## amorphous In-Ga-Zn-O (In:Ga:Zn = 5:1:3), Zn atom (bonded to 5 O; 3.52 Å from the defect) at an O vacancy (charge +2; the missing O was bonded to 3 In; nearest metals In at 2.1 Å, In at 2.4 Å, In at 2.5 Å, Ga at 3.1 Å and Zn at 3.5 Å)
HSE06 on r2SCAN geometries results
remark: such values missed their lab check; a learned potential made the glass
⁶⁷Zn quadrupolar coupling constant C_Q: 20.0 MHz

## amorphous In-Ga-Zn-O (In:Ga:Zn = 3:1:2), Zn atom (neighbours O at 1.91, 2.01 and 2.05 Å; H at 1.67 Å; nearest metal Zn at 2.66 Å; 1.67 Å from the defect) at an O vacancy holding one H (charge -1; as H on metal; the missing O was bonded to 2 In and 2 Zn; nearest metals In at 1.3 Å, In at 1.7 Å, In at 2.8 Å, Zn at 3.8 Å and Ga at 3.8 Å)
HSE06 on r2SCAN geometries results
remark: such values missed their lab check; a learned potential made the glass; metals trap two of the electrons, and in HSE06 such forms are almost never as stable as charge +1; the sign means little, as η is near 1
⁶⁷Zn quadrupolar coupling constant C_Q: -22.3 MHz
EFG tensor asymmetry: 0.92

## amorphous InGaZnO4, Zn atom (bonded to 5 O; 2.63 Å from the defect) at interstitial H (charge +1; as a hydroxyl; nearest metals Zn at 2.5 Å, Ga at 2.5 Å, In at 2.6 Å, Zn at 2.6 Å and In at 2.9 Å)
LAK on r2SCAN geometries results
remark: such values missed their lab check; a learned potential made the glass; includes a lasting rearrangement of the glass
⁶⁷Zn quadrupolar coupling constant C_Q: 31.4 MHz

## amorphous In-Ga-Zn oxide (In:Ga:Zn = 4:1:1), Zn atom (bonded to 4 O at 1.96 to 2.10 Å), defect-free, quenched sample 2
r2SCAN results
remark: such values missed their lab check; a learned potential made the glass
⁶⁷Zn quadrupolar coupling constant C_Q: 46.8 MHz
EFG tensor asymmetry: 0.20

## amorphous In-Zn-O with In:Zn = 1:5, Zn atom (bonded to 4 O; 3.62 Å from the defect) at an O vacancy holding one H (charge +1; as H on metal; the missing O was bonded to 1 In and 4 Zn; nearest metals Zn at 1.8 Å, Zn at 2.2 Å, In at 2.2 Å, Zn at 2.6 Å and Zn at 2.7 Å)
r2SCAN results
remark: such values missed their lab check; a learned potential made the glass
⁶⁷Zn quadrupolar coupling constant C_Q: -22.7 MHz
EFG tensor asymmetry: 0.54

## amorphous In-Ga-Zn-O (In:Ga:Zn = 1:1:2), Zn atom (neighbours O at 1.90, 1.92, 2.02 and 2.15 Å; nearest metal Zn at 2.92 Å; 2.46 Å from the defect) at interstitial H (charge +1; as a hydroxyl; nearest metals Zn at 2.3 Å, Zn at 2.5 Å, Ga at 2.5 Å, In at 2.9 Å and Ga at 3.0 Å)
r2SCAN results
remark: such values missed their lab check; a learned potential made the glass
⁶⁷Zn quadrupolar coupling constant C_Q: -27.3 MHz
EFG tensor asymmetry: 0.73

## amorphous In-Ga-Zn-O (In:Ga:Zn = 1:2:1), Zn atom (bonded to 4 O; to 5 O without the defect; 3.16 Å from the defect) at an O vacancy holding one H (charge +1; as H on metal; the missing O was bonded to 1 In and 2 Ga; nearest metals Ga at 1.9 Å, In at 2.0 Å, Ga at 2.9 Å, In at 3.1 Å and Zn at 3.3 Å)
HSE06 on r2SCAN geometries results
remark: such values missed their lab check; a learned potential made the glass; includes a lasting rearrangement of the glass
⁶⁷Zn quadrupolar coupling constant C_Q: 35.5 MHz

## amorphous In-Zn-O with In:Zn = 1:2, Zn atom (bonded to 4 O; to 5 O without the defect; 3.96 Å from the defect) at an O vacancy holding one H (charge +1; as H on metal; the missing O was bonded to 1 In and 3 Zn; nearest metals Zn at 1.6 Å, Zn at 2.3 Å, In at 2.3 Å, Zn at 2.9 Å and Zn at 3.6 Å)
HSE06 on r2SCAN geometries results
remark: such values missed their lab check; a learned potential made the glass; includes a lasting rearrangement of the glass
⁶⁷Zn quadrupolar coupling constant C_Q: 16.9 MHz

## amorphous In-Ga-Zn-O (In:Ga:Zn = 1:1:4), Zn atom (bonded to 4 O at 1.95 to 2.07 Å), defect-free, quenched sample 3
r2SCAN results
remark: such values missed their lab check; a learned potential made the glass
⁶⁷Zn quadrupolar coupling constant C_Q: 47.0 MHz
EFG tensor asymmetry: 0.35

## amorphous In-Ga-Zn-O (In:Ga:Zn = 1:4:1), Zn atom (bonded to 4 O; 2.99 Å from the defect) at an O vacancy (charge +2; the missing O was bonded to 1 In and 2 Ga; nearest metals Ga at 1.7 Å, Ga at 2.1 Å, In at 2.8 Å, Zn at 3.0 Å and Ga at 3.4 Å)
HSE06 on r2SCAN geometries results
remark: such values missed their lab check; a learned potential made the glass; the sign means little, as η is near 1
⁶⁷Zn quadrupolar coupling constant C_Q: -24.7 MHz

## amorphous In-Ga-Zn-O (In:Ga:Zn = 2:1:1), Zn atom (bonded to 4 O at 1.93 to 2.09 Å), defect-free, quenched sample 2
LAK on r2SCAN geometries results
remark: such values missed their lab check; a learned potential made the glass
⁶⁷Zn quadrupolar coupling constant C_Q: 16.2 MHz

## amorphous In-Ga-Zn-O (In:Ga:Zn = 4:2:3), Zn atom (bonded to 4 O; 3.09 Å from the defect) at an O vacancy holding two H (charge +2; as one H on metal and a hydroxyl; the missing O was bonded to 3 In; nearest metals In at 2.0 Å, In at 2.2 Å, In at 2.2 Å, Ga at 3.0 Å and Zn at 3.1 Å)
LAK on r2SCAN geometries results
remark: such values missed their lab check; a learned potential made the glass
⁶⁷Zn quadrupolar coupling constant C_Q: 21.2 MHz

## amorphous In-Ga-Zn-O (In:Ga:Zn = 2:1:2), Zn atom (bonded to 4 O; 3.40 Å from the defect) at an O vacancy holding one H (charge +1; as H on metal; the missing O was bonded to 3 In and 1 Zn; nearest metals Zn at 1.8 Å, In at 2.2 Å, In at 2.4 Å, In at 2.6 Å and In at 3.2 Å)
LAK on r2SCAN geometries results
remark: such values missed their lab check; a learned potential made the glass
⁶⁷Zn quadrupolar coupling constant C_Q: 38.8 MHz

## amorphous In-Zn-O with In:Zn = 1:1, Zn atom (bonded to 4 O; 3.19 Å from the defect) at an O vacancy holding one H (charge +1; as H on metal; the missing O was bonded to 1 In and 3 Zn; nearest metals Zn at 1.7 Å, In at 2.2 Å, Zn at 2.4 Å, Zn at 2.5 Å and In at 3.3 Å)
HSE06 on r2SCAN geometries results
remark: such values missed their lab check; a learned potential made the glass
⁶⁷Zn quadrupolar coupling constant C_Q: -15.8 MHz

## amorphous In-Ga-Zn-O (In:Ga:Zn = 2:1:3), Zn atom (bonded to 5 O; to 6 O without the defect; 2.53 Å from the defect) at an O vacancy (charge +2; the missing O was bonded to 1 In, 1 Ga and 2 Zn; nearest metals Zn at 1.8 Å, In at 2.1 Å, Zn at 2.5 Å, Ga at 2.7 Å and Zn at 3.1 Å)
HSE06 on r2SCAN geometries results
remark: such values missed their lab check; a learned potential made the glass; includes a lasting rearrangement of the glass
⁶⁷Zn quadrupolar coupling constant C_Q: -14.9 MHz

## amorphous In-Zn-O with In:Zn = 1:3, Zn atom (bonded to 5 O at 1.97 to 2.22 Å), defect-free, quenched sample 2
r2SCAN results
remark: such values missed their lab check; a learned potential made the glass
⁶⁷Zn quadrupolar coupling constant C_Q: 20.9 MHz
EFG tensor asymmetry: 0.64